DFT results

r2SCAN run on indium arsenide in F-43m, in tension along [100], other stresses relaxed finished: strain energy (at 30% tensile strain) = 416.6 meV/atom, strain energy (at 32.5% tensile strain) = 475.4 meV/atom, strain energy (at 35% tensile strain) = 533.4 meV/atom, strain energy (at 37.5% tensile strain) = 588.1 meV/atom
HSE06 (relaxed in HSE06) run on Cl at an interstitial site in amorphous In-Ga-Zn oxide (In:Ga:Zn = 1:4:1 at. ratio), at a site where it rests at charge -1 as a chloride ion, with Cl bonded to Zn at 2.46 Å, In at 2.79 Å, In at 2.89 Å, Fermi level at the conduction band minimum, against ½Cl2 (remark: a learned potential made the glass; not checked against measurements; one site in one model; includes a lasting rearrangement of the glass) finished: formation energy (charge -1) = -0.54 eV
r2SCAN run on silver in Fm-3m, freestanding 1.42-nm-thick (111)-oriented thin film, 6 atomic layers finished: density of states at the Fermi level = 0.270 states/(eV atom)
r2SCAN+rVV10 run on otherwise clean Si(001)-(2×1) with one C substituent in the nearest equivalent top site unbonded to the site, reaction SiH2Cl* → SiH2* + Cl* (decomposition of an adsorbed fragment; the group's Cl moves to a surface Si atom that is three or more bonds from its site, and its Si atom bonds to a surface Si atom that is two bonds from its site) at the two atoms of one dimer (Si-SiH2Cl and Si-Cl), 2.36 nm² cell (remark: not checked against measurements; a state with two lone dangling bonds may have a lower, spin-polarized form) finished: reaction energy = -0.65 eV
harmonic transition-state theory on rev-vdW-DF2 run on reaction cod* → cyclo[CCH2CH2CHCHCH2CH2CH]* + H* on Rh(211), cod: 1,5-cyclooctadiene (remark: this method missed its lab check on barriers) finished: log10 of the forward rate constant in s⁻¹ (200 °C) = 9.7, log10 of the forward rate constant in s⁻¹ (300 °C) = 10.2, log10 of the forward rate constant in s⁻¹ (400 °C) = 10.6, log10 of the backward rate constant in s⁻¹ (300 °C, per site at unit coverages) = 6.9, log10 of the reaction probability per collision from the gas (300 °C) = 0.0
rev-vdW-DF2 run on antiparallel bilayer of MgCl2 on H-MoTe2 in AbA CbA stacking, sites lettered from the bottom, anions in capitals, strained to a common lattice (remark: not checked against measurements) finished: electrostatic potential step (vacuum above minus below) = 189.1 mV, interlayer shear mode of rigid layers = 14.2 cm-1, interlayer breathing mode of rigid layers = 33.0 cm-1
HSE06 run on LiZrSe2 in P-3m1, r2SCAN structure (remark: the lattice has imaginary phonons at 295 K in one or more functionals) finished: mean Fermi velocity = 6.86 ×10⁵ m/s
RPBE//r2SCAN+rVV10 run on Ru(0001) slab, initially bare, with F surface coverage of 5.3 atoms per square nanometre, removal of one surface atom as Ru(g), 0.76 nm² cell (remark: not checked against measurements; an upper bound) finished: removal energy (at the easiest site found, with any ligands taken from the surface) = 6.42 eV
PBE0-D3(BJ)//ωB97X-D3(BJ) run on the gas-phase reaction Ru(C2H5)Cp(CO)2 + Si(OH)(NH2)3 → Ru(OSi(NH2)3)(C2H5)(CO)2 + CpH, second reactant: a molecular model of a silanol on nitride; surface modeled: silicon nitride (remark: not checked against measurements; the new group bends back onto the metal, which a surface may not allow) finished: reaction enthalpy at 298 K = 94.0 kJ/mol
rev-vdW-DF2 run on free-standing monolayer phosphorene with an C adatom (remark: the same atoms are lower as another defect; not checked against measurements) finished: binding energy of the free neutral atom to the sheet (positive if bound) = 4.85 eV
r2SCAN run on low-density amorphous InGaZnO4 (5.24 g/cm³), O atom (bonded to 2 In and 1 Ga; 3.84 Å from the defect) at an O vacancy holding one H (charge -1; as H on metal; the missing O was bonded to 1 In, 1 Ga and 1 Zn; nearest metals Zn at 1.6 Å, Ga at 2.1 Å, In at 2.7 Å, In at 3.6 Å and In at 3.7 Å) (remark: such values missed their lab check; a learned potential made the glass; metals trap two of the electrons, and in HSE06 such forms are almost never as stable as charge +1; includes a lasting rearrangement of the glass) finished: quadrupole coupling C_Q of ¹⁷O = 5.01 MHz, field-gradient asymmetry η = 0.67
PBEsol on r2SCAN geometries run on pristine platinum (111) surface, one impact of a neutral 14.3 eV Xe atom, incident at 45° from the normal, on a line that passes 1.61 Å from Pt at the top and 1.20 Å from Pt at the top, slab at 0 K, at the moment of the greatest force on the projectile (remark: not checked against measurements; one trajectory, not a mean) finished: potential energy (relative to the slab at rest and the projectile far away) = 3.89 eV
r2SCAN+rVV10//rev-vdW-DF2 run on the reaction HCN* → CN* + H* on Si-terminated IrSi(011) (axes b < a < c) (remark: the same calculation in rev-vdW-DF2 missed its lab check) finished: activation barrier from the adsorbed reactant = 1.12 eV, energy of the transition state relative to the gas-phase reactant = -0.45 eV
r2SCAN+rVV10 run on β-Si3N4(10-10) with 4.5 NH2 and 4.5 NH per nm², band of the bend of NH bonded to two Si (mixed with the antisymmetric Si-N stretch of NH bonded to two Si; 6 modes per cell), 1.3 nm² cell (remark: not checked against measurements) finished: infrared intensity (per cell, field normal to the surface) = 3.2 km/mol
HSE06 on r2SCAN geometries run on amorphous Ga2O3, Ga atom (neighbours O at 1.84, 1.85, 1.86 and 1.95 Å; nearest metal Ga at 2.95 Å; 2.09 Å from the defect) at an O vacancy (charge +1; the missing O was bonded to 4 Ga; nearest metals Ga at 1.7 Å, Ga at 2.1 Å, Ga at 2.2 Å, Ga at 2.3 Å and Ga at 3.3 Å) (remark: a learned potential made the glass; this form is never the stable one in HSE06) finished: net s spin on the atom (in its PAW sphere) = 0.006 electrons, net p spin on the atom (in its PAW sphere) = 0.011 electrons, net d spin on the atom (in its PAW sphere) = 0.009 electrons
optB88-vdW//r2SCAN+rVV10 run on clean (110) surface of tungsten, reaction HfCp2Me2 → Hf(C5H5)2Me* + Me* (HfCp2Me2 = bis(cyclopentadienyl)dimethylhafnium) at a full inhibitor layer of butanal (bound by butanal → C4H7O* + ½ H2; 4.0 per nm²), less one molecule per cell,, 1.48 nm² cell (remark: not checked against measurements; other bonds change too; the inhibitors move aside, over an unknown barrier) finished: reaction energy (from the separated reactants to the adsorbed products) = -1.68 eV